Computed values

Within RPA@r2SCAN, vanadium dioxide (I41/amd) is found to have a ΔHf of -2.39 eV/atom. Experimentally, V2O4 (alpha, P21/c) has a formation enthalpy of -1427.2 kJ/mol (298 K).
Co5PdNi2 intermetallic (R3m) was studied in GGA-PBEsol, where its ΔHf equals 0.07 eV/atom.
Within WC, Fe2Co7Pt3 intermetallic (Cm) is found to have a magnetization M of 1.52 μB per atom.
Within SG4, CsCaBi (P4/nmm) (at 3 GPa) is found to have a calculated band gap of 1.54 eV.
ferberite (FeWO4) (P2/c) (+2.25% biaxial strain in the (001) plane) was studied in MACE-MPA-0 (machine-learned potential), where its strain energy equals 6.923 meV/atom and its average in-plane stress (σxx + σyy)/2 (tensile > 0) equals 3.986 GPa.
Within DFT-LDA, rocksalt strontium oxide (Fm-3m) is found to have an isotropic Poisson ratio (VRH) of 0.245, a longitudinal wave velocity of the polycrystalline aggregate of 5.989 km s⁻¹, an isotropic aggregate VS of 3.480 km s⁻¹ and a ΘD (elastic) of 452.9 K. In the lab, it shows a Poisson's ratio of 0.21, a longitudinal speed of sound of 5.674 km/s (rock salt, single crystal, 300 K, Hill average from single-crystal constants, ultrasonic pulse), a transverse speed of sound of 3.43 km/s (rock salt, polycrystal) and a Debye temperature of 438.1 K (rock salt, 298 K, from elastic constants, Hill average of single-crystal elastic constants, ultrasonic pulse).
Within HSE, magnesium hexafluorotitanate (P-31c) is found to have a lattice constant a of 5.028 Å, a c-axis lattice parameter of 9.201 Å, a density of 3.069 g/cc, a mean nearest-neighbour distance of 1.886 Å, a shortest Mg–neighbor distance in the first coordination shell of 1.998 Å and a longest Mg bond length in the first coordination shell of 1.998 Å.
simple hexagonal silicon (input structure: Cmcm, No. 63) was studied in vdW-DF-cx, where its calculated band gap equals 0.00 eV. Experiment gives Si (cubic, Fd-3m) a band gap of 1.12 eV (298 K).